crystal; functional; remark; energy change on exchange with a surface atom [eV]
single ruthenium adatom on W(110) whose surface layer is a quarter Bi; r²SCAN+rVV10; "the adatom is metastable, as it's lower once it enters or rearranges the surface; probably depends on the cell's size; the added element's arrangement is assumed"; -2.120
a single Mo adatom on two layers of pseudomorphic Ag on Mo(110); r²SCAN+rVV10; the added element's arrangement is assumed; -0.502
single W adatom on the Au(111) surface; r²SCAN+rVV10; the adatom is metastable, as it's lower once it enters or rearranges the surface; -2.149
a single Ru adatom on Nb(100); r²SCAN+rVV10; -; 0.764
single tungsten adatom on Ta(110) whose surface layer is a quarter Si; r²SCAN+rVV10; "the adatom is metastable, as it's lower once it enters or rearranges the surface; the added element's arrangement is assumed"; -1.084
single molybdenum adatom on Cu(111) whose surface layer is a quarter Ti; r²SCAN+rVV10; the added element's arrangement is assumed; -0.678
single ruthenium adatom on Co(0001) whose surface layer is a quarter In; RPBE; "the adatom is metastable, as it's lower once it enters or rearranges the surface; the added element's arrangement is assumed"; 0.003
single cobalt adatom on Ru(0001) whose surface layer is a quarter In; DFT (PBEsol); the added element's arrangement is assumed; -0.894
single Mo adatom on the Al(111) surface; r²SCAN+rVV10; functionals disagree on its spin; -2.746
a single Ir adatom on Ir(111) with Sn in a quarter of its top layer; r²SCAN+rVV10; the added element's arrangement is assumed; -2.615
a single Ru adatom on Rh(100); r²SCAN+rVV10; "the program warned about an electronic state; functionals disagree on its spin"; -0.131